Simulation summary

Crystal & Symmetry & System & Method & Remark & Result \\
\hline
ZrSiO4 & I41/amd & N on O's site next to P on Si's site, charge -2, Cs symmetry, local vibrational mode: the 2nd highest of 3, in a phonon gap & RPBE at r2SCAN's lattice & its lab check passed, but had no case like this & harmonic vibrational frequency 763 1/cm \\
bare (100) surface of TiN & - & band of the antisymmetric deformation of CH3 bonded to Si (6 modes per cell) at the reacting site after the step SiMe3Cl → SiMe3* + Cl*, supercell cross-section 1.2 nm² & r2SCAN+rVV10 & such values missed their lab check in r2SCAN+rVV10; the product may have lower forms & intensity-weighted band center in the harmonic approximation 1438 1/cm; ν̃_harm with H replaced by ²H 1039 1/cm \\
wurtzite GaN & - & $\mathrm{B_{Ga}}$-$\mathrm{F_{i}}$ pair, charge 0, C1 but nearly Cs symmetry, local vibrational mode: the 3rd highest of 7 & PBEsol at r2SCAN's lattice & may lie within the host's longitudinal optical band & harmonic vibrational frequency 774 1/cm \\
bare Ir(111) surface & - & gain peak (mostly the bend of CH bonded to two C, Ir and Ru) in the infrared difference spectrum (after less before, reacting groups only, field normal to the surface, 20 cm-1 line width) of the step Ru(EtCp)2 → C14H17Ru* + H* (Ru(EtCp)2 dissociates at a C-H bond of an ethyl's CH3), supercell cross-section 1.0 nm² & r2SCAN+rVV10 & such values missed their lab check in r2SCAN+rVV10; the product may have lower forms & harmonic frequency 1165 1/cm \\
silicon (001) (clean, 2x1 reconstruction) & - & band of the wag of SiH2 bonded to C and Ge (mixed with the rock of CH3 bonded to Si; Si-C stretch of CH3 bonded to Si; one mode per cell) at the reacting site after the step SiH3CH3(g) → SiH2CH3* + H* (at neighbouring atoms of two dimers in one row (bare Si and bare Ge)), supercell cross-section 2.4 nm² & rev-vdW-DF2 & the product may have lower forms & harmonic frequency 645 1/cm \\
amorphous SiO2 with 4.1 OH per nm² & - & gain peak (mostly the O-H stretch of hydrogen-bonded OH bonded to Si) in the infrared difference spectrum (after less before, reacting groups only, field normal to the surface, 20 cm-1 line width) of the step O-H* + O-HfI3* → (O)2HfI2* + HI (earlier: HfI4 binds at O-H and loses I as HI), 1.5 nm² cell & r2SCAN+rVV10 & such values missed their lab check in r2SCAN+rVV10; one small patch, and a learned potential made the glass; the product may have lower forms & harmonic frequency 3568 1/cm \\
4H-SiC & P6$_{3}$mc & $\mathrm{B_{Si}}$-$\mathrm{B_{Si}}$ pair, 4H polytype, charge 0, C1 symmetry, local vibrational mode: the 4th highest of 4, mostly of atoms other than the defect's B and B, in a phonon gap & r2SCAN & its lab check passed, but had no case like this & harmonic vibrational frequency 679 1/cm; ω$_{harm}$ (¹¹B → ¹⁰B at both defect B atoms) 681 1/cm \\
bare AlN(10-10) & - & band of the antisymmetric C-H stretch of CH3 bonded to N (mixed with the C-H stretch of CH3 bonded to N; the 2nd highest in wavenumber of 3 such; 7 modes per cell) at the reacting site after the step Hf(NMe2)4 → Hf(NMe2)3* + NMe2*, 0.9 nm² cell & PBEsol & the product may have lower forms & intensity-weighted band center in the harmonic approximation 2927 1/cm \\
hexagonal GeO$_{2}$ & - & $\mathrm{V_{Ge}}$-$\mathrm{H_{i}}$ pair, charge -1, C1 symmetry, local vibrational mode: the highest of 5, mainly a stretch of O-H & RPBE at r2SCAN's lattice & rough, as the stretch pulls hard on its neighbours & ω$_{harm}$ (72-site cell, 1 k-point) 2723 1/cm \\
bare Mo(110) surface & - & band of the wag of H bonded to Mo and Si (one mode per cell) at the reacting site before the step SiH2* → SiH* + H* (earlier: SiH4 dissociates at its bond to H, then the fragment gives H to the face), supercell cross-section 1.1 nm² & r2SCAN+rVV10 & such values missed their lab check in r2SCAN+rVV10 & harmonic frequency 302 1/cm; ν̃_harm with H replaced by ²H 226 1/cm \\
ZB ZnS(110) at a coverage of 1 H$_{2}$S per top-layer Zn (2/3 as H$_{2}$S*, 1/3 as SH* + H*) & - & band of the bend of SH bonded to Hf and Zn (the 2nd highest in wavenumber of 4 such; one mode per cell) at the reacting site after the step S-H* + HfCl4 → S-HfCl3* + HCl, supercell cross-section 1.2 nm² & rev-vdW-DF2 & the product may have lower forms & harmonic frequency 606 1/cm \\
bare W(110) surface & - & band of the antisymmetric W-O stretch of O bonded to Mo and two W (one mode per cell) at the reacting site before the step MoO2Cl* → MoO2* + Cl* (earlier: MoO2Cl2 dissociates at its bond to Cl), supercell cross-section 1.1 nm² & r2SCAN+rVV10 & such values missed their lab check in r2SCAN+rVV10; other bonds also changed, which the equation doesn't show & harmonic frequency 320 1/cm \\
amorphous Si3N4 with 4.3 NH2 and 4.3 NH per nm² & - & loss peak (mostly the symmetric N-H stretch of NH2 bonded to Si) in the infrared difference spectrum (after less before, reacting groups only, field normal to the surface, 20 cm-1 line width) of the step N-H* + SiMe3(NMe2) → N-SiMe3* + HNMe2, 1.2 nm² cell & r2SCAN+rVV10 & such values missed their lab check in r2SCAN+rVV10; one small patch, and a learned potential made the glass; the product may have lower forms & harmonic frequency 3478 1/cm \\
amorphous HfO2 with 6.7 OH per nm² & - & band of the bend of OH bonded to Hf (one mode per cell) at the reacting site before the step O-H* + MoO2Cl2 → O-MoO2Cl* + HCl, 1.2 nm² cell & r2SCAN+rVV10 & such values missed their lab check in r2SCAN+rVV10; one small patch, and a learned potential made the glass & harmonic frequency 822 1/cm; ν̃_harm with H replaced by ²H 612 1/cm \\
otherwise clean Si0.75Ge0.25(001)-2×1 & - & band of the Si-Cl stretch of Cl bonded to Si (one mode per cell) at the reacting site before the step Cl* + H* → HCl(g) (at neighbouring atoms of two dimers in one row (Si-Cl and Si-H)), 2.4 nm² cell & rev-vdW-DF2 & - & harmonic frequency 478 1/cm \\
HfZrO$_{4}$ & Pc & $\mathrm{Mg_{Hf}}$-$\mathrm{N_{O}}$ pair, polar orthorhombic phase, Hf and Zr in alternate (001) planes, charge +2, at a 3-fold site of O, C1 symmetry, local vibrational mode: the 2nd highest of 2, an asymmetric O-N-O stretch & RPBE at r2SCAN's lattice & its lab check passed, but had no case like this & harmonic vibrational frequency 897 1/cm \\
CuAu-I ordered InGaAs$_{2}$ & - & $\mathrm{V_{Ga}}$-$\mathrm{H_{i}}$ pair, In and Ga in alternate (001) planes (the real alloy is mostly random), charge -2, Cs symmetry, local vibrational mode: the 2nd highest of 3, a bend or wag of H across its bond to As & HSE06 at r2SCAN's lattice & - & ω$_{harm}$ (64-site cell, 1 k-point) 583 1/cm \\
cubic Sc$_{2}$O$_{3}$ & Ia$\bar{3}$ & $\mathrm{V_{Sc}}$-$\mathrm{H_{i}}$ pair, charge -2, C1 symmetry, local vibrational mode: the 2nd highest of 3, a bend or wag of H across its bond to O & r2SCAN & - & harmonic vibrational frequency 923 1/cm; ¹⁸O-labelled mode wavenumber in the harmonic approximation (label replacing one ¹⁶O at 0.98 Å from the H of the defect) 921 1/cm \\
diamond-cubic Ge & Fd-3m & Sn on Ge's site next to interstitial F, at the measured lattice, charge +1, C1 but nearly Cs symmetry, local vibrational mode: the 2nd highest of 2 & r2SCAN & - & harmonic vibrational frequency 310 1/cm; ω$_{harm}$ (64-site cell, 1 k-point) 310 1/cm \\
pristine α-Al$_{2}$O$_{3}$(0001) & - & band of the antisymmetric C-H stretch of CH3 bonded to N (mixed with the antisymmetric C-H stretch of CH3 bonded to Si; the higher in wavenumber of 2 such; 2 modes per cell) at the reacting site after the step SiMe2(NMe2)2 → SiMe2(NMe2)* + NMe2*, supercell cross-section 1.4 nm² & rev-vdW-DF2 & such values missed their lab check in r2SCAN+rVV10; other bonds also changed, which the equation doesn't show; the product may have lower forms & intensity-weighted band center in the harmonic approximation 3046 1/cm \\
Si2N2O & Cmc21 & P on Si's site next to P on Si's site, charge 0, C1 symmetry, local vibrational mode: the highest of 2, mainly a stretch of N-P & HSE06 at r2SCAN's lattice & its lab check passed, but had no case like this & harmonic vibrational frequency 1320 1/cm \\
cubic CdTe & - & $\mathrm{Na_{Cd}}$-$\mathrm{H_{i}}$ pair, charge 0, C3v symmetry, local vibrational mode: the 3rd highest of 4, 2-fold degenerate & r2SCAN & - & harmonic vibrational frequency 194 1/cm; ω$_{harm}$ (64-site cell, 1 k-point) 195 1/cm \\
m-WO$_{3}$(001) surface without adsorbates & - & band of the symmetric Hf-Cl stretch of Cl bonded to Hf (one mode per cell) at the reacting site after the step HfCl4 → HfCl3* + Cl*, supercell cross-section 1.1 nm² & rev-vdW-DF2 & such values missed their lab check in r2SCAN+rVV10; the product may have lower forms; less sure, as it couples to atoms that were held & harmonic frequency 382 1/cm \\
Si$_{0.5}$Ge$_{0.5}$(100) with OH at each dimer's Si site and H at its Ge site, arranged on alternate sides of the dimer row & - & band of the Si-O stretch of OH bonded to Si (mixed with the bend of OH bonded to Si; motion of the slab's own bonds; the lower in wavenumber of 2 such; 3 modes per cell) at the reacting site before the step O-H* + SiMe3(NMe2) → O-SiMe3* + HNMe2, supercell cross-section 1.2 nm² & PBEsol & one random arrangement of the alloy & intensity-weighted band center in the harmonic approximation 782 1/cm \\